Computed values

## (111) surface of TiN with a full oxygen overlayer where the next nitrogen layer would lie and hydrogen on every third oxygen atom, N atom (in C6H19N2Si, which has no bond to the surface; bonded to 2 C and Si) of reacted SiMe2(NMe2)2 (turned into C6H19N2Si (with H from the slab, with no bond to the surface)), coverage 1.08 per nm²
r²SCAN ΔSCF on r²SCAN+rVV10 geometries results
remark: its lab check passed, but had no case like this; an idealized termination; other products may be lower
N 1s CLS in the initial-state approximation, relative to the substrate peak: 1.09 eV